First-principles data

Lu2Ge2O5 [P-3m1] by rVV10 (remark: doubtful) => mean distance from the Lu site to its 3 nearest neighbours 2.125 Å